Al2O3 (No. 6), F on the O site (site 8 of 9), 1-in-18 replacement by DFT (r2SCAN) → a-axis lattice constant 7.525 Å, b-axis lattice constant 2.976 Å, unit-cell edge length c 7.874 Å, average bond length at the dopant site (3 nearest neighbors) 2.023 Å, volume change per atom 6.026 %
Mg2CdO3 (Cc), (010) surface, 5.0 Å film by DFT (PBEsol) → surface formation energy 1.2 J m⁻²
Mo2SSeTe2, neutral Mo monovacancy (next to 1 S, 2 Se and 3 Te) in a sheet, pure-element reservoirs, 36-atom supercell by hybrid DFT (HSE06) → formation enthalpy 5.3 eV
RbK2Cu3As2 (No. 166) by AM05 → theoretical max. energy gap near EF 1.262 eV, theoretical highest occupied to lowest unoccupied eigenvalue gap 1.262 eV
Na3BrI2 (Immm), (001) surface, 13.3 Å film by rSCAN → conduction band minimum below the vacuum level 2.3 eV
Zr2GaC (R3m), (11-20) surface, 8.2 Å film by r²SCAN+SOC → DOS near EF (about ±0.2 eV) 0.571 states/eV per atom
TiCuAl (No. 107), Au on the Cu site, 1-in-9 replacement by hybrid DFT (HSE06) → DOS near EF (about ±0.4 eV) 0.456 states/eV per atom
PdAuIn4 (No. 123), (101) slab, film thickness 7.4 Å by vdW-DF3-opt2 (remark: doubtful: it includes the strain energy of another functional's geometry) → surface formation energy 0.7 J m⁻²
MgAlGaSe2Te2 (No. 5) by DD-r²SCANH → theoretical energy gap 2.9 eV
CmPt2 (Fd-3m), neutral Cm-on-Pt antisite, 24-atom cell by DFT (LDA) → DOS near EF (about ±0.4 eV) 0.735 states/eV per atom, DOS spin polarization near EF -26.99 %, total spin moment per cell 61.72 Bohr magnetons, largest local magnetic moment (spin contribution) 6.574 Bohr magnetons
RbCd4P2Bi (No. 12) by optPBE-vdW → DOS near EF (about ±0.4 eV) 0.133 states/eV per atom
Bi3Se4 (No. 166), Zr on the Bi site (site 2 of 2), 1-in-12 replacement by BEEF-vdW → DOS near EF (about ±0.4 eV) 0.531 states/eV per atom
InGa4P2As3 (I-4m2), (100) surface, 8.0 Å film by DFT (PBEsol) → conduction band minimum below the vacuum level 4.1 eV
VPd7 (No. 139), (100) slab, film thickness 3.9 Å by r²SCAN+rVV10 (remark: doubtful: it includes the strain energy of another functional's geometry) → surface formation energy 2.0 J m⁻²
LaPtAuAl5 (No. 44), Lu on the La site, 1-in-4 replacement by DFT (r2SCAN) → DOS near EF (about ±0.4 eV) 0.291 states/eV per atom
Pt4Ag (No. 166), neutral Ag monovacancy, supercell of 35 atoms by DFT (r2SCAN) → DOS near EF (about ±0.4 eV) 1.204 states/eV per atom
Rb2OsO4 (No. 121) by PBEsol0 → average volume per atom 25 Å3/atom
MgAg8In2 (No. 12), (110) slab, film thickness 8.1 Å by PET-OMat-S (machine-learned potential) → surface formation energy 0.8 J m⁻²
EuCuGa3 (No. 107), (100) slab, film thickness 4.2 Å by PET-OMat-S (machine-learned potential) (remark: not the ground state) → surface formation energy 0.8 J m⁻²
Cs2Mo3As3 (No. 187), P on the As site (site 2 of 2), 1-in-12 replacement by PBEsol+DMFT → maximum dynamically screened moment of a d shell in the paramagnetic state 0.148 Bohr magnetons, maximum equal-time d-shell moment 1.783 Bohr magnetons
TaMo3ReS10 (No. 8), 2D sheet, 1L by r²SCAN+D3(BJ) → VBM depth below vacuum 5.4 eV
RuIr3 (P63/mmc), (10-10) surface, 9.4 Å film by hybrid DFT (HSE06) → DOS near EF (about ±0.2 eV) 1.001 states/eV per atom
B3Si (No. 12), Hg on the B site (site 4 of 4), 1-in-48 replacement by PBEsol+D3(BJ) (remark: doubtful: it includes the strain energy of another functional's geometry) → substitution energy 5.7 eV
tetragonal Zn2TiO4 by r²SCAN+D3(BJ)-ATM → heat of formation -2.4 eV atom⁻¹; vs lab value: formation enthalpy -1649.8 kJ/mol (tetragonal, 298 K)
MgMnRhPt (F-43m), (110) surface, 6.5 Å film by DFT (LDA) (remark: doubtful: it includes the strain energy of another functional's geometry) → surface formation energy 2.0 J m⁻²
Hf2TiS2Se4, As on the S site in a sheet, 1-in-6 replacement by MS-B86bl → WF 5.7 eV
RbCrSe2 (No. 164), (11-20) slab, film thickness 5.7 Å by HSEsol (remark: doubtful: the run may have ended in a false, metastable or unconverged electronic or spin state) → theoretical energy gap 0.6 eV
AgZn2BO4 (I222) by DFT (PBEsol) → reciprocal of the direction-averaged inverse hole effective mass 1.420 m_0
In2Ga4Te3S3 (Cm), sheet, 2 layers by rVV10 → reciprocal of the direction-averaged inverse hole effective mass 0.282 m_0
MgCdSSe (No. 123) by PET-MAD-S 1.6 (machine-learned potential) → average volume per atom 21 Å3/atom
Pt2CuGa (I4/mmm) by PET-MAD-S 1.6 (machine-learned potential) → C44 74.70 GPa, Poisson's ratio (Hill) 0.339, speed of sound (longitudinal, polycrystalline) 4.228 km/s, vt (polycrystal) 2.088 km/s, elastic Debye temperature θD 289.9 K
Sc4NS (No. 12), Br on the S site, 1-in-6 replacement by DFT (r2SCAN) → a-axis lattice constant 10.97 Å, b-axis lattice constant 3.373 Å, unit-cell edge length c 6.118 Å, average bond length at the dopant site (6 nearest neighbors) 2.625 Å, volume change per atom 0.970 %